ZrTaN₂ (P6₃/mmc) | DFT (PBEsol) | rise of pressure for each kelvin at fixed volume and 300 K by PBEsol: 5.39 MPa/K | absolute value of the mean linear thermal expansion at 300 K by PBEsol: 5.9 10⁻⁶/K
AlB2-type TiB₂ (P6/mmm) | DFT (PBEsol) | rise of pressure for each kelvin at fixed volume and 300 K by PBEsol: 3.70 MPa/K | absolute value of the mean linear thermal expansion at 300 K by PBEsol: 4.8 10⁻⁶/K